Computed values

formula & symmetry & system & method & remark & result \\
\hline
second intermediate in the aqueous cleavage of the Ge-O bond of GeCl2(OH)-OGeH3 (a cluster model of GeO2) by H2O2 (keeping its O-O bond) & - & 3 further explicit waters, etchant at 1 mol/L, associative path; at this point: adduct & ωB97M-V/SMD//B3LYP-D4 & - & Ge-O Wiberg bond order (bond to the leaving group) 0.49; intrinsic atomic orbital charge on the central Ge 1.43 e; intrinsic atomic orbital charge on the leaving O -0.78 e \\
gas-phase dissociative ionization e⁻ + RuMe(CO)2 → Ru(CO)2 + CH3⁺ + 2 e⁻ & - & - & ωB97M-V//ωB97X-D3(BJ) & not checked against measurements & thermochemical threshold energy at 0 K 12.04 eV \\
Ru(0001), with a quarter layer of O in hcp hollows (2×2) & - & surface O atom (bonded to 3 Ru, and to Sn of the adsorbate; level with the adsorbate-free surface's top heavy atom) beside reacted SnCl4 (split into Cl3Sn (on O and Ru) and Cl (on Ru)), coverage 0.99 per nm² & r2SCAN on r2SCAN+rVV10 geometries & other products may be lower & Bader charge of O (ground state) -1.08 e; Bader charge of O (with the core hole, counting its charge) -0.75 e \\
unsupported (110) nanosheet comprising 6 cationic layers of t-Hf0.5Zr0.5O2 (P42/nmc) & - & indexed with a = 3.6 Å, b = 3.6 Å, c = 5.2 Å, alternating Hf/Zr layers, coverage of 3 H2O per 26 Å² surface cell on each side & HSE06 on r2SCAN+rVV10 geometries & not checked against measurements; some molecules are loosely bound and turn easily; sensitive to the arrangement of H; the k-mesh can miss a band edge & ionisation energy (face with the higher vacuum level) 7.01 eV; ionisation energy (face with the lower vacuum level) 6.69 eV; electron affinity (face with the higher vacuum level) 1.20 eV; electron affinity (face with the lower vacuum level) 0.88 eV; computed band gap (counting any surface states) 5.80 eV \\
the gas-phase reaction C6H5NH2 + cyclo[CH2SiH2CH2SiH2] → C6H5NHSiH2CH2SiH2CH3 & - & second reactant: a molecular model of a carbosilane ring of two Si; surface modeled: a low-k organosilicate & PBE0-D3(BJ)//ωB97X-D3(BJ) & not checked against measurements & reaction enthalpy at 298 K -138.4 kJ/mol \\
gaseous tricarbonyl(methylcyclopentadienyl)manganese (Mn(MeCp)(CO)3) & - & C atom (bonded to H, 2 C and Mn; C-C 1.41 to 1.43 Å, C-Mn 2.14 Å; one of 2 alike), isolated molecule & r2SCAN+rVV10 & - & bond length C-H 1.08 Å \\
gaseous RuF2Cl & - & name: chlorodifluororuthenium & CCSD(T)//ωB97X-D3(BJ) & not checked against measurements; a ground state's spin is unsure & adiabatic ionization energy 10.27 eV \\
hydrogenated amorphous silicon carbon nitride (SiCN:H) with 39 at.% H (model composition Si36N22C28H54) & - & reaction Si-CH3 + HF → Si-F + CH4 of one molecule with one Si-CH3 bond, prior to cleavage of a single 1.86 Å Si–C bond chosen for a low-lying transition state, molecule next to it, target Si bearing 2 N and 2 C, departing C bearing 3 H and 1 Si at 110°, 111° and 112° to that bond & r2SCAN+rVV10 & the glass is a bond-switching model & distance from the attacked Si to the leaving C 1.86 Å; distance from the attacked Si to the molecule's F 3.17 Å; distance from the molecule's F to the transferred H 0.96 Å; distance from the leaving C to the transferred H 3.84 Å \\
amorphous SiO2 with 4.1 OH per 100 Å² of surface & - & reaction [C4H7O2]* + MoCl5 → Cl* + [C4H7O2]MoCl4 at a full inhibitor layer of butanoic acid (bound by nPrCOOH + OH* → C4H7O2* + H2O; 3.4 per nm²), supercell area 1.45 nm², p_gas = 10 Pa & transition-state theory on HSE06-D3(BJ)//r2SCAN+rVV10 & not checked against measurements; one patch of a glass that a learned potential made; the separated products may be too high; the slab has a lower form; with estimated vibrations & Arrhenius activation energy of desorption of the gaseous product (400 °C) 1.07 eV; log10 of the rate constant of desorption of the gaseous product in s⁻¹ (400 °C) 11.3 \\
SiF3 adsorbed on Si-terminated hexagonal MoSi2(10-11) & - & - & rev-vdW-DF2 & - & net Bader charge on the adsorbate -0.37 e; work function change on adsorption (one adsorbate per 1.07 nm²) 0.61 eV; highest harmonic wavenumber of the adsorbate 845 cm-1 \\
clean (110) surface of molybdenum & - & C atom (in C2H6Al; bonded to 3 H and Al) of the adsorbed product of the step AlMe3 → AlMe2* + Me*, θ = 0.89 nm⁻² & r2SCAN ΔSCF on r2SCAN+rVV10 geometries & not checked against measurements; the product may have lower forms & core-level C 1s binding-energy shift (relative to C bonded to 3 H and Al in gaseous AlMe3, after adding the adsorbate-free surface's work function) -1.51 eV; initial-state part of the C 1s shift (relative to C bonded to 3 H and Al in gaseous AlMe3, after adding the adsorbate-free surface's work function) 0.63 eV; final-state (screening) part of the C 1s shift (relative to C bonded to 3 H and Al in gaseous AlMe3, after adding the adsorbate-free surface's work function) -2.14 eV \\
AlN:Zn (layered hexagonal, planarity enforced, Zn = 18.8% of cations, compensating V_N = 6.25% of N sites) & - & stress-free, Al39Zn9N45 SQS supercell, one configuration & r2SCAN+rVV10 & - & volume per cation site 20.11 Å³; c/a ratio 1.255 \\
Ca2ZrO4 in the Ruddlesden-Popper structure & - & film orientation: (001), biaxial strain: +2%, space group: Pbca, axes: ideal Ruddlesden-Popper cell, a ≤ b & LDA & the same calculation in r2SCAN+rVV10 missed its lab check; r2SCAN+rVV10 missed a lab check of how strain shifts anatase's soft mode & soft-mode frequency along a 86 cm-1; soft-mode frequency along b 86 cm-1; soft-mode frequency along c 191 cm-1; soft-mode share of the ionic permittivity along a 0.11; soft-mode share of the ionic permittivity along b 0.11; soft-mode share of the ionic permittivity along c 0.22 \\
rutile TiO2 & - & (100) film clamped to the lattice of RuO2, space group Pnn2 & GGA-PBEsol & not checked against measurements & strain energy relative to the stress-free cell 76.0 meV per formula unit; mean in-plane stress (positive if tensile) 4.8 GPa; strain imposed on the film's plane through the basal lattice constant (positive if tensile) -2.77 %; strain imposed on the film's plane through lattice constant c (positive if tensile) 5.25 % \\
gas-phase dissociation InH2Me⁻ → InH2⁻ + CH3 & - & - & ωB97M-V//ωB97X-D3(BJ) & not checked against measurements & dissociation energy at 0 K 1.77 eV \\
bare tungsten(110) & - & reaction WCl5 → WCl4* + Cl*, supercell area 1.13 nm², p_gas = 10 Pa & transition-state theory on rev-vdW-DF2//r2SCAN+rVV10 & this method missed its lab check on sticking probabilities; a lower, reacted state exists; an upper limit; no saddle was found & log10 of the reaction probability per collision (250 °C) 0.0 \\
SiC & P63mc & single Shockley stacking fault (3,1) on (0001), 4H polytype, Zhdanov numbers counted towards the Si face & PBEsol on r2SCAN geometries & - & fault energy 17.4 mJ/m² \\
the reaction HCHO* → HCO* + H* on Al/Ni-terminated NiAl(110) & - & - & harmonic transition-state theory on rev-vdW-DF2 & this method missed its lab check on barriers & log10 of the forward rate constant in s⁻¹ (200 °C) 7.0; log10 of the forward rate constant in s⁻¹ (300 °C) 8.2; log10 of the forward rate constant in s⁻¹ (400 °C) 9.0; log10 of the backward rate constant in s⁻¹ (300 °C, per site at unit coverages) 8.6; log10 of the reaction probability per collision from the gas (300 °C) -0.1 \\
W-doped InGaZnO4 (R3m, 6.25% of In sites, 7.7×10²⁰ cm⁻³) & - & crystal with Ga and Zn in separate layers, periodic array of neutral dopants, at the undoped r2SCAN lattice, site symmetry 3m, no spin-orbit coupling & TASK on r2SCAN geometries & the same calculation in HSE06 missed its lab check; dopant states pin the Fermi level, so the carrier count is an estimate & computed change in the band gap on doping (between the host-like band edges) 0.011 eV \\
clean RuAl(110) & - & O atom (in CO; bonded to C; one of 2 alike) of reacted dicobalt hexacarbonyl tert-butylacetylene (split into C10H9Co2O4 (on Al and Ru), 2 × CO (on Ru) and H (on Ru)), θ = 1.00 nm⁻² & r2SCAN ΔSCF on r2SCAN+rVV10 geometries & its lab check passed, but had no case like this; other products may be lower & core-level O 1s binding energy (from the Fermi level, calibrated to one measured line) 531.61 eV \\
dissociation of Ni(acac)2* into Ni(acac)* and acac* on the Ni(111) surface & - & acac: acetylacetonate & RPBE//rev-vdW-DF2 & close to its periodic image, so may depend on the cell's size; no saddle, and the path may rise further; the reactant is unbound in this method, so this means little & energy of the proposed path's top above the adsorbed reactant 0.25 eV \\
InP(100)-(2×2), ending in P dimers with one H each & - & band of the P-H stretch of PH bonded to two In and P (4 modes per cell), 1.4 nm² per periodic cell & rev-vdW-DF2 & - & mean length of the stretching bonds 1.429 Å \\
diamond cubic Si & - & substitutional tin atom neighboring an iron interstitial (Sn_Si–Fe_i), charge +1, spin 3/2, about C2v symmetry, nucleus: Si with 4 Si at 2.35 to 2.39 Å and 1 Fe at 2.79 Å, 2.79 Å from the atom with the most spin & DD-PBE0 on HSE06 geometries & the isotropic part lacks core polarization & isotropic ²⁹Si hyperfine coupling a -4.27 MHz; axial ²⁹Si hyperfine coupling b (A∥ = a + 2b) 0.82 MHz \\
F at the fcc Cu Σ5 (210)[001] symmetric tilt GB & - & one impurity atom per 0.86 nm² & RPBE & only its sign in r2SCAN was checked against measurements & Rice-Wang change in the work of separation per solute atom (negative if embrittling) (solute left where the cleavage finds it) -1.42 eV \\